compound, system, theory, remark, result
bimolecular gas-phase abstraction step CH3 + GeCl2 → CH3Cl + GeCl, -, r2SCAN-D4 on a saddle from the learned potential OrbMol-v2, not checked against measurements; DFT didn't confirm this saddle, electronic energy of the doublet transition state relative to the separated reactants 63.1 kJ mol⁻¹
gas-phase NH3 activation by RuCl4 through oxidative addition to yield RuH(NH2)Cl4, -, PBE0-D3(BJ) on a saddle from the learned potential OrbMol-v2, not checked against measurements; DFT didn't confirm this saddle; a ground state's spin is unsure, transition-state electronic energy relative to the separated reactants (triplet path) 204.6 kJ/mol
the gas-phase oxidative addition Ru(cymene) + H2 → RuH2(cymene), cymene: p-cymene, ωB97M-V on a saddle from the learned potential OrbMol-v2, not checked against measurements; DFT didn't confirm this saddle, "transition-state electronic energy relative to the separated reactants (triplet path, step 1 of 2) -11.2 kJ/mol"
gas-phase abstraction Ir(MeCp)(chd) + Cl → Ir(cyclo[C(CH2)CHCHCHCH])(chd) + HCl, "chd: 1,3-cyclohexadiene", PBE0-D3(BJ) on a saddle from the learned potential OrbMol-v2, not checked against measurements; DFT didn't confirm this saddle, electronic energy of the doublet transition state relative to the separated reactants -55.4 kJ mol⁻¹
gas-phase protolysis ScCp3 + HCl → ScCp2Cl + CpH, -, ωB97M-V on a saddle from the learned potential OrbMol-v2, not checked against measurements; DFT didn't confirm this saddle, singlet transition-state energy without ZPE relative to the free reactants 5.9 kJ mol⁻¹
the gas-phase oxidative addition IrCp(CO) + HI → IrHCpI(CO), -, r2SCAN-D4 on a saddle from the learned potential OrbMol-v2, not checked against measurements; DFT didn't confirm this saddle; strong spin-orbit coupling is left out, transition-state electronic energy relative to the separated reactants (triplet path) 0.0 kJ/mol
gas-phase ligand exchange Ru(Me-amd)2(CO)2 + AlH3 → RuH(Me-amd)(CO)2 + AlH2(Me-amd), "Me-amd: N,N'-dimethylacetamidinate", ωB97M-V on a saddle from the learned potential OrbMol-v2, not checked against measurements; DFT didn't confirm this saddle, "transition-state energy without ZPE or thermal corrections vs. the free reactants (singlet route, step 2 of 2) -212.7 kJ mol⁻¹"
the gas-phase silylation MoOF4 + Si2H6 → MoO(SiH3)F3 + SiH3F, -, ωB97M-V on a saddle from the learned potential OrbMol-v2, not checked against measurements; DFT didn't confirm this saddle, singlet transition-state energy without ZPE relative to the free reactants 133.9 kJ mol⁻¹